First-principles data

* orthorhombic CrTi5 (Cmmm, #65), (100) surface, 8.9 Å film: r²SCAN mean nearest-neighbour (NN) spacing 2.563 Å, extent of the slab's atomic coordinates along the surface normal 6.980 Å, separation of the closest pair of atoms 2.369 Å
* tetragonal Mo4VSi3 (I4/mcm, #140), (101) surface, 6.4 Å film: r²SCAN mean nearest-neighbour (NN) spacing 2.507 Å, extent of the slab's atomic coordinates along the surface normal 5.303 Å, separation of the closest pair of atoms 2.412 Å
* tetragonal Sn6Co4Ca (I-42m, #121), (001) surface, 4.6 Å film: r²SCAN mean nearest-neighbour (NN) spacing 2.590 Å, extent of the slab's atomic coordinates along the surface normal 4.092 Å, separation of the closest pair of atoms 2.430 Å
* Ni3Fe7, thin film exposing the (100) face, about 13 Å thick ({110} on the underlying cubic axes), with Ru for the outermost Fe: GGA-PBEsol mean nearest-neighbour (NN) spacing 2.438 Å, thickness excluding van der Waals radii 11.23 Å, substituent–host nearest-neighbor distance in the film 2.415 Å
* rhombohedral VBaF6 (R-3, #148), (11-20) surface, 3.7 Å film: r²SCAN mean nearest-neighbour (NN) spacing 1.949 Å, extent of the slab's atomic coordinates along the surface normal 2.501 Å, separation of the closest pair of atoms 1.823 Å
* orthorhombic Co2MoTi3Si3 (Amm2, #38), (010) surface, 16.1 Å film: r²SCAN mean nearest-neighbour (NN) spacing 2.405 Å, extent of the slab's atomic coordinates along the surface normal 14.87 Å, separation of the closest pair of atoms 2.242 Å
* monoclinic Pt2ZrSe5Te (Cm, #8), two-dimensional crystal, 2 layers: HSE06+D3 mean nearest-neighbour (NN) spacing 2.530 Å, thickness excluding van der Waals radii 9.470 Å, average interlayer distance d 6.297 Å
* TaNbMoP3 (Amm2), (010) surface, 6.5 Å film: r²SCAN mean nearest-neighbour (NN) spacing 2.478 Å, extent of the slab's atomic coordinates along the surface normal 6.177 Å, separation of the closest pair of atoms 2.395 Å
* orthorhombic MgSrGe (Pnma, #62), (100) surface, 11.6 Å film: r²SCAN mean nearest-neighbour (NN) spacing 2.879 Å, extent of the slab's atomic coordinates along the surface normal 10.82 Å, separation of the closest pair of atoms 2.594 Å
* B19 RhMo, (001) surface, 14.3 Å film: r²SCAN mean nearest-neighbour (NN) spacing 2.696 Å, extent of the slab's atomic coordinates along the surface normal 12.63 Å, separation of the closest pair of atoms 2.690 Å
* AgCu6 (Immm), (010) surface, 3.5 Å film: r²SCAN mean nearest-neighbour (NN) spacing 2.462 Å, extent of the slab's atomic coordinates along the surface normal 2.385 Å, separation of the closest pair of atoms 2.425 Å
* tetragonal InAgAu (I4mm, #107), (110) surface, 15.2 Å film: r²SCAN mean nearest-neighbour (NN) spacing 2.899 Å, extent of the slab's atomic coordinates along the surface normal 13.13 Å, separation of the closest pair of atoms 2.875 Å
* monoclinic IrY2Si2 (C2/m, #12), (010) surface, 8.3 Å film: r²SCAN mean nearest-neighbour (NN) spacing 2.578 Å, extent of the slab's atomic coordinates along the surface normal 6.706 Å, separation of the closest pair of atoms 2.284 Å
* SrHfP2 (R3m), (11-20) surface, 11.5 Å film: r²SCAN mean nearest-neighbour (NN) spacing 2.639 Å, extent of the slab's atomic coordinates along the surface normal 10.31 Å, separation of the closest pair of atoms 2.450 Å
* monoclinic Ga4N3As (Cm, #8), (010) surface, 5.0 Å film: r²SCAN mean nearest-neighbour (NN) spacing 1.953 Å, extent of the slab's atomic coordinates along the surface normal 4.570 Å, separation of the closest pair of atoms 1.846 Å
* V2WSi2, (100) film, about 10 Å thick (on the ordered crystal's own axes), with Mo for the outermost V: GGA-PBEsol mean nearest-neighbour (NN) spacing 2.431 Å, thickness excluding van der Waals radii 8.417 Å, substituent–host nearest-neighbor distance in the film 2.403 Å
* rhombohedral AISe (AgInSe2) (R-3m, #166), (11-20) surface, 5.9 Å film: r²SCAN mean nearest-neighbour (NN) spacing 2.652 Å, extent of the slab's atomic coordinates along the surface normal 3.996 Å, separation of the closest pair of atoms 2.594 Å
* Nb8TaTi2, thin film exposing the (001) face, about 12 Å thick (on the ordered crystal's own axes), with Sc for the outermost Nb: GGA-PBEsol mean nearest-neighbour (NN) spacing 2.707 Å, thickness excluding van der Waals radii 11.89 Å, substituent–host nearest-neighbor distance in the film 2.870 Å
* orthorhombic Ni2Co5Rh (Pmmn, #59), (100) surface, 6.0 Å film: GGA-PBEsol mean nearest-neighbour (NN) spacing 2.428 Å, extent of the slab's atomic coordinates along the surface normal 4.048 Å, separation of the closest pair of atoms 2.388 Å
* rhombohedral caesium calcium iodide (CsCaI3) (R-3c, #167), (10-10) surface, 7.5 Å film: HSE mean nearest-neighbour (NN) spacing 3.165 Å, extent of the slab's atomic coordinates along the surface normal 7.327 Å, separation of the closest pair of atoms 2.934 Å
* monoclinic CuCa2F8 (C2/m, #12), (100) surface, 4.4 Å film: r²SCAN mean nearest-neighbour (NN) spacing 1.976 Å, extent of the slab's atomic coordinates along the surface normal 2.486 Å, separation of the closest pair of atoms 1.753 Å
* tetragonal Nb4TaGe3 (I4/mcm, #140), (101) surface, 9.1 Å film: r²SCAN mean nearest-neighbour (NN) spacing 2.648 Å, extent of the slab's atomic coordinates along the surface normal 7.558 Å, separation of the closest pair of atoms 2.617 Å
* YScCS (P63mc), (11-20) surface, 5.3 Å film: HSE mean nearest-neighbour (NN) spacing 2.303 Å, extent of the slab's atomic coordinates along the surface normal 4.330 Å, separation of the closest pair of atoms 2.127 Å
* monoclinic NiPd2VGe2 (P2_1/m, #11), (001) surface, 7.2 Å film: GGA-PBEsol mean nearest-neighbour (NN) spacing 2.430 Å, extent of the slab's atomic coordinates along the surface normal 6.614 Å, separation of the closest pair of atoms 2.345 Å
* AcTlSe2 (R-3m), (10-10) surface, 13.0 Å film: HSE mean nearest-neighbour (NN) spacing 2.995 Å, extent of the slab's atomic coordinates along the surface normal 12.36 Å, separation of the closest pair of atoms 2.800 Å
* orthorhombic NiHfGe (Pnma, #62), (100) surface, 9.7 Å film: r²SCAN mean nearest-neighbour (NN) spacing 2.461 Å, extent of the slab's atomic coordinates along the surface normal 9.363 Å, separation of the closest pair of atoms 2.306 Å
* Te (P3121), (0001) surface, 7.9 Å film: r²SCAN mean nearest-neighbour (NN) spacing 2.684 Å, extent of the slab's atomic coordinates along the surface normal 5.057 Å, separation of the closest pair of atoms 2.684 Å
* tetragonal Ag4Zr (I4/m, #87), (110) surface, 9.2 Å film: r²SCAN mean nearest-neighbour (NN) spacing 2.889 Å, extent of the slab's atomic coordinates along the surface normal 8.336 Å, separation of the closest pair of atoms 2.876 Å
* rock-salt radium oxide, (110) surface, 22.1 Å film: HSE mean nearest-neighbour (NN) spacing 2.710 Å, extent of the slab's atomic coordinates along the surface normal 20.15 Å, separation of the closest pair of atoms 2.578 Å
* Cd2Zn3S2Se3 (R3m), (11-20) surface, 4.0 Å film: HSE mean nearest-neighbour (NN) spacing 2.366 Å, extent of the slab's atomic coordinates along the surface normal 2.801 Å, separation of the closest pair of atoms 2.256 Å
* V2FeGa (Ama2), (110) surface, 3.7 Å film: GGA-PBEsol mean nearest-neighbour (NN) spacing 2.274 Å, extent of the slab's atomic coordinates along the surface normal 2.667 Å, separation of the closest pair of atoms 2.181 Å
* monoclinic Mo5V4 (C2/m, #12), (110) surface, 14.9 Å film: r²SCAN mean nearest-neighbour (NN) spacing 2.561 Å, extent of the slab's atomic coordinates along the surface normal 13.46 Å, separation of the closest pair of atoms 2.426 Å